{"compound": "orthorhombic Nb3TiO8", "space_group": "Cmmm, #65", "system": "(010) surface, 10.4 Å thin film", "method": "GGA-PBE", "average nearest-neighbor distance [Å]": 1.959, "slab thickness d between the centres of the outermost atoms [Å]": 9.526, "shortest nearest-neighbor distance [Å]": 1.830}
{"compound": "YPtCd", "system": "slab cut parallel to the (110) plane, ~8 Å thick, outermost Cd replaced by Mg", "method": "GGA-PBEsol", "average nearest-neighbor distance [Å]": 2.848, "vertical distance between the top and bottom atoms [Å]": 5.244, "minimum distance d_min from a substitution site to any atom in the rest of the slab [Å]": 2.906}
{"compound": "hexagonal ThCd3", "space_group": "P63/mmc, #194", "system": "(0001) surface, 7.3 Å thin film", "method": "r2SCAN meta-GGA", "average nearest-neighbor distance [Å]": 3.125, "slab thickness d between the centres of the outermost atoms [Å]": 5.034, "shortest nearest-neighbor distance [Å]": 3.094}
{"compound": "trigonal MnZnTe2", "space_group": "P-3m1, #164", "system": "(10-10) surface, 7.1 Å thin film", "method": "GGA-PBE", "average nearest-neighbor distance [Å]": 2.776, "slab thickness d between the centres of the outermost atoms [Å]": 5.994, "shortest nearest-neighbor distance [Å]": 2.725}
{"compound": "InGaMgO4", "space_group": "R3m", "system": "(11-20) surface, 6.8 Å film", "method": "GGA-PBE", "average nearest-neighbor distance [Å]": 1.968, "slab thickness d between the centres of the outermost atoms [Å]": 5.301, "shortest nearest-neighbor distance [Å]": 1.869}
{"compound": "BaCuF4", "space_group": "Cmc21", "system": "(010) surface, 7.1 Å film", "method": "GGA-PBEsol", "average nearest-neighbor distance [Å]": 2.089, "slab thickness d between the centres of the outermost atoms [Å]": 5.267, "shortest nearest-neighbor distance [Å]": 1.914}
{"compound": "w-boron nitride", "space_group": "P63mc, #186", "system": "(11-20) surface, 8.9 Å thin film", "method": "GGA-PBE", "average nearest-neighbor distance [Å]": 1.513, "slab thickness d between the centres of the outermost atoms [Å]": 7.582, "shortest nearest-neighbor distance [Å]": 1.417}
{"compound": "ScGaZnO4", "space_group": "R3m", "system": "(11-20) surface, 6.5 Å film", "method": "GGA-PBEsol", "average nearest-neighbor distance [Å]": 1.915, "slab thickness d between the centres of the outermost atoms [Å]": 5.228, "shortest nearest-neighbor distance [Å]": 1.840}